Q: What does SevenNet-l3i5 (machine-learned potential) give for Al substituting for Ga in NbAgGa2 (space group P4/mmm) (1 in 16)?
A: The substitution energy is -0.2 eV.

Q: What does r2SCAN meta-GGA give for a niobium dopant on a copper site (Nb_Cu) in 2H beta-CuCNS (site fraction 1/8)?
A: The substitution energy is 2.5 eV.

Q: What does HSE06 hybrid DFT give for a gallium dopant on a boron site (Ga_B) in YB (space group No. 166) (site fraction 1/14)?
A: The substitution energy is 0.7 eV.

Task: estimate the PET-OMAD-S (machine-learned potential) result for a strontium dopant on a niobium site (Sr_Nb) in A15 triniobium tin (space group No. 223) (site fraction 1/24).
Answer: substitution energy 2.6 eV

Task: estimate the BLYP result for a molybdenum dopant on a niobium site (Mo_Nb) (site 1 of 2) in Ni₅Nb₃Sb₅ (space group No. 5) (site fraction 1/6) (remark: doubtful: it includes the strain energy of another functional's geometry).
Answer: substitution energy 1.5 eV

Q: What does HSE06 hybrid DFT give for a scandium dopant on a tantalum site (Sc_Ta) in CuNiRuTa (space group No. 47) (site fraction 1/8) (remark: doubtful: it includes the strain energy of another functional's geometry)?
A: The substitution energy is -0.6 eV.

Q: What does DFT (PBEsol) give for Br substituting for S in UOS (space group P4/nmm) (1 in 8)?
A: The substitution energy is 0.7 eV.

Q: What does r2SCAN meta-GGA give for a germanium dopant on a gallium site (Ge_Ga) in AlGa₂CuSr (space group No. 119) (site fraction 1/10)?
A: The substitution energy is -0.2 eV.

Q: What does DFT (PBEsol) give for a scandium dopant on a hafnium site (Sc_Hf) in Hf₂Ge (space group No. 140) (site fraction 1/16)?
A: The substitution energy is 0.3 eV.

Q: What does HSE06 hybrid DFT give for a zinc dopant on a palladium site (Zn_Pd) in PdHf (space group No. 63) (site fraction 1/12)?
A: The substitution energy is 1.6 eV.

Q: What does DFT (PBEsol) give for a scandium dopant on an yttrium site (Sc_Y) (16-fold site) in Zn₂Cu₇Y₃ (space group No. 12) (site fraction 1/9)?
A: The substitution energy is -0.1 eV.

Q: What does MACE-MPA-0 (machine-learned potential) give for a sodium dopant on a calcium site (Na_Ca) in Bi₆Ca₄O₁₃ (space group No. 6) (site fraction 1/8)?
A: The substitution energy is 3.5 eV.

Task: estimate the DFT-LDA result for a tin dopant on an indium site (Sn_In) (site 1 of 8) in ordered InP₀.₇₅Sb₀.₂₅ (space group No. 1) (site fraction 1/16) (remark: doubtful: it includes the strain energy of another functional's geometry).
Answer: substitution energy 0.9 eV

Q: What does DFT-LDA give for an indium dopant on an aluminum site (In_Al) in AlAgYLa (space group No. 99) (site fraction 1/8) (remark: doubtful: it includes the strain energy of another functional's geometry)?
A: The substitution energy is -0.3 eV.

Q: What does r2SCAN meta-GGA give for a tin dopant on a silicon site (Sn_Si) in ordered Ge₀.₇₅Si₀.₂₅C (space group No. 6) (site fraction 1/4)?
A: The substitution energy is 0.8 eV.

Task: estimate the DFT (PBEsol) result for a gallium dopant on an indium site (Ga_In) (site 5 of 6) in Al₂In₆P₅Sb₃ (space group No. 6) (site fraction 1/12).
Answer: substitution energy 0.0 eV

Task: estimate the DFT-LDA result for a lutetium dopant on a barium site (Lu_Ba) in RuBa₂N₂ (space group No. 139) (site fraction 1/10) (remark: doubtful: it includes the strain energy of another functional's geometry).
Answer: substitution energy -0.8 eV

Task: estimate the DFT (PBEsol) result for a hafnium dopant on a scandium site (Hf_Sc) in ScSrSb (space group No. 139) (site fraction 1/10) (remark: doubtful: the cells may be in different spin or electronic states, so their differences needn't come from the stated change).
Answer: substitution energy 0.8 eV

Q: What does DFT (PBEsol) give for an arsenic dopant on a silicon site (As_Si) (site 1 of 5) in Ge₈Si₅C₃ (space group No. 8) (site fraction 1/15)?
A: The substitution energy is 0.4 eV.

Q: What does r2SCAN meta-GGA give for Hg substituting for Ga (12-fold site) in Ca3Zn2Ga9 (space group C2/m) (1 in 18)?
A: The substitution energy is 0.0 eV.

Task: estimate the DFT (PBEsol) result for a cerium dopant on a strontium site (Ce_Sr) in K2NiF4-type strontium orthotitanate (site fraction 1/10).
Answer: substitution energy -0.2 eV

Q: What does r2SCAN meta-GGA give for a bismuth dopant on an arsenic site (Bi_As) (site 1 of 2) in RuAsSe (space group No. 4) (site fraction 1/12)?
A: The substitution energy is 1.5 eV.

Task: estimate the r2SCAN meta-GGA result for an iridium dopant on a zinc site (Ir_Zn) in zinc-blende ZnSe (site fraction 1/16).
Answer: substitution energy 3.6 eV

Task: estimate the HSE06 hybrid DFT result for a europium dopant on a lanthanum site (Eu_La) in LuYLa₂O₆ (space group No. 14) (site fraction 1/8).
Answer: substitution energy 1.8 eV

Q: What does HSE06 hybrid DFT give for Bi substituting for Se (site 6 of 7) in W3MoSSe7 (space group Pm) (1 in 14) (remark: doubtful: it includes the strain energy of another functional's geometry)?
A: The substitution energy is 2.4 eV.

Q: What does r2SCAN meta-GGA give for V substituting for W in WSi4C5 (space group R3m) (1 in 4)?
A: The substitution energy is -1.2 eV.

Q: What does PET-OMat-S (machine-learned potential) give for a cobalt dopant on an aluminum site (Co_Al) (site 1 of 3) in Al₂GaCu₃Se₆ (space group No. 5) (site fraction 1/8)?
A: The substitution energy is 1.8 eV.

Q: What does r2SCAN meta-GGA give for a chlorine dopant on a selenium site (Cl_Se) (site 4 of 4) in Zn₃BeSe₄ (space group No. 160) (site fraction 1/16)?
A: The substitution energy is 1.7 eV.

Task: estimate the HSE06 hybrid DFT result for a lead dopant on a tin site (Pb_Sn) (next to 3 Ge and 1 Si) in ordered Sn₀.₁₂₅Ge₀.₄₃₇₅Si₀.₄₃₇₅ (space group No. 6) (site fraction 1/4) (remark: doubtful: it includes the strain energy of another functional's geometry).
Answer: substitution energy 0.7 eV

Q: What does r2SCAN meta-GGA give for a ruthenium dopant on an iridium site (Ru_Ir) in IrBaO₅ (space group No. 2) (site fraction 1/4) (remark: doubtful)?
A: The substitution energy is -1.0 eV.

Task: estimate the DFT (PBEsol) result for a lead dopant on an antimony site (Pb_Sb) in AuZr₃Hf₃Sb₂ (space group No. 157) (site fraction 1/6).
Answer: substitution energy 1.3 eV

Q: What does rVV10 give for a nitrogen dopant on a sulfur site (N_S) (site 6 of 10) in Sn₂Ti₂ZrS₁₀ (space group No. 156) (site fraction 1/30)?
A: The substitution energy is 2.7 eV.